First-principles data

CuAu-ordered Ga$_{0.5}$Al$_{0.5}$N, +1.12% shear deformation between [100] and [001] | DD-r2SCANH | calculated E$_g$^dir: 4.772 eV
Cd1 Ga1 Li1 Te3 (space group No. 8) | HSE06 hybrid DFT | calculated E$_g$^dir: 1.664 eV
Al4 Ge3 P4 Si1 (space group No. 8), -2% biaxial strain parallel to (001) | DD-r2SCANH | calculated E$_g$^dir: 1.619 eV
Al1 As2 Ga3 Sb2 (space group No. 25), +0.8% biaxial strain parallel to (100) | r2SCAN meta-GGA | calculated E$_g$^dir: 0.391 eV
In2SSe2 (space group Imm2) | DFT (PBEsol) | calculated E$_g$^dir: 0.675 eV
TlPF6 (space group R-3m) | GW (G0W0 from r2SCAN) | calculated E$_g$^dir: 10.21 eV
SAt (space group P-1) | HSE06+D3(BJ) | calculated E$_g$^dir: 2.189 eV
Cl2 Cs1 (space group No. 12), at the lattice parameters of CsBr$_2$ | DD-r2SCANH | calculated E$_g$^dir: 5.879 eV